According to HISS, C_Si near the interface of SiO2 on polar 4H-SiC faces, structure model 3 (a-SiO2/4H-SiC(0001) Si-face, interface 1, 1.7 Å into the a-SiO2, site bonded to 4 O) (remark: one site in one model; a metastable level in HSE06; the same calculation in HSE06 missed its lab check) has a thermodynamic transition level ε(-1/-2) relative to the 4H-SiC valence band maximum of 2.91 eV.
At the HSE06 level, interstitial H near the interface of Al2O3 on 4H-SiC(0001) (0.4 Å into the amorphous Al2O3 from interface 2, the C face, (000-1), of 4H-SiC against Al2O3, bonded to 1 C at charge +1, bonded to 1 C at charge -1) (remark: one site in one model; includes a wider rearrangement of the stack; this method missed its lab check) shows a thermodynamic transition level ε(+1/-1) relative to the 4H-SiC valence band maximum of 0.50 eV, an ε(+1/-1) relative to the conduction band minimum of 4H-SiC, measured downward of 2.64 eV, a +1/-1 CTL referenced to the VBM of amorphous Al2O3 of 2.91 eV and a (+1/-1) charge transition level below the CBM of amorphous Al2O3 of 2.53 eV.